Simulation summary

| Crystal | Space group | Case | measured | Theory | Remark | Result |
|---|---|---|---|---|---|---|
| ScRh₆Ga₅ | Cmmm | - | - | r²SCAN+SOC | - | density of states within about 0.4 eV of the Fermi level 0.342 states/eV per atom |
| Ga3PAs2 | C2/m | - | - | r²SCAN+D3(BJ) | - | density of states within about 0.4 eV of the Fermi level 0.444 states/eV per atom |
| AgHg2BSe4 | I-4 | Ga substituting for Hg (site 1 of 2), 1 in 8 | - | HSE06 | doubtful: it includes the strain energy of another functional's geometry | substitution energy -0.11 eV |
| (110) V₂WRh surface | P4/mmm | 6.4 Å film | - | vdW-DF2 | - | density of states within about 0.2 eV of the Fermi level 1.381 states/eV per atom |
| stannite-type Cu₂CdGeTe₄ | - | indium incorporated on the cadmium sublattice (InCd), 1 in 5 | - | LDA | doubtful: it includes the strain energy of another functional's geometry | substitution energy 0.22 eV |
| (112̄0) Ti₆GaN surface | R3̄ | 11.5 Å film | - | r2SCAN | - | work function 3.71 eV |
| Hf₆TiN₇ | I4/mmm | carbon incorporated on the nitrogen sublattice (CN) (site 3 of 4), 7.14% C | - | PBEsol | - | density of states within about 0.4 eV of the Fermi level 0.319 states/eV per atom |
| Ba₂AgCu | R3m | - | - | AM05 | - | density of states within about 0.2 eV of the Fermi level 0.518 states/eV per atom; mean Fermi velocity 4.341 10⁵ m/s |
| Fe₄CoAl₂ | R3̄m | mercury incorporated on the aluminum sublattice (HgAl), 1 in 8 | - | PBEsol | - | density of states within about 0.4 eV of the Fermi level 0.876 states/eV per atom; spin polarisation near the Fermi level -3.04 %; net spin moment of the cell 33.89 μB; largest spin moment on one atom 2.302 μB |
| CrAg8 | I4/mmm | - | - | PET-OMat-S (machine-learned potential) | - | shear modulus (Hill average) 23.66 GPa; Young's modulus (Hill average) 64.86 GPa; elastic constant C11 126.8 GPa; elastic constant C12 49.26 GPa; elastic constant C13 74.58 GPa; elastic constant C33 102.8 GPa |
| KNa₇O₄ | Imm2 | - | - | r²SCAN+rVV10 | doubtful: it includes the strain energy of another functional's geometry | energy of mixing from K2O and Na2O in the P42/mnm structure 16.32 meV/atom |
| Ba2PdSn3 | Fmmm | neutral Ba vacancy (next to 4 Pd and 8 Sn), 24-atom cell, from the pure elements | - | PET-OMat-S (machine-learned potential) | - | defect formation energy 2.88 eV |
| Ta₆Co₇ mu phase | - | - | - | HSE06 | doubtful: it includes the strain energy of another functional's geometry | energy of formation 0.15 eV per atom |
| InSb2S4F | - | Mg substituting for Sb (5-fold site) in a sheet, 1 in 8 | - | EV93 | - | calculated widest gap near the Fermi level 1.483 eV; calculated gap between filled and empty levels 0.056 eV |
| Mg₃Y₃Au₂Cu | P6̄2m | - | - | r2SCAN | - | volume 22.2 Å³ per atom |
| Ga3Al3P4As2 | Cm | neutral Al vacancy (next to 3 As and 1 P), 36-atom cell, from the pure elements | - | revTPSS | doubtful: it includes the strain energy of another functional's geometry | defect formation energy 3.90 eV |
| K₂Li₂PbO₄ | C2/m | neutral interstitial lithium (Liᵢ), 27-atom cell, from the pure elements | - | r²SCAN+rVV10 | - | defect formation energy -0.32 eV |
| Rb2KTa3O9 | P3m1 | - | - | HSE06 | doubtful | hole mass (harmonic mean over directions) 1.400 m_e |
| red lead (Pb₃O₄) | - | - | formation enthalpy = -1.064 eV/atom (298.15 K) | TM | doubtful: it includes the strain energy of another functional's geometry | energy of formation -1.12 eV per atom |
| Ti2TaMo3 | P4mm | (110) surface, 4.4 Å film | - | r2SCAN | - | density of states within about 0.2 eV of the Fermi level 1.246 states/eV per atom |
| CaF2-type UN₂ | - | arsenic incorporated on the nitrogen sublattice (AsN), 1 in 32 | - | HSE06 | - | calculated widest gap near the Fermi level 1.148 eV; calculated gap between filled and empty levels 1.148 eV |
| NaNiO2 | Pmmn | (010) surface, 6.8 Å film | - | HSE06 | doubtful: the run may have ended in a false, metastable or unconverged electronic or spin state | largest spin moment on one atom 0.848 μB |
| Nb2VC2 | C2/m | (001) surface, 16.5 Å film | - | HSE06 | - | calculated band gap 0.00 eV |
| HfTeSe4 | P2/m | sheet, 4 layers | - | HSE06+D3(BJ) | doubtful | hole mass (harmonic mean over directions) 0.146 m_e |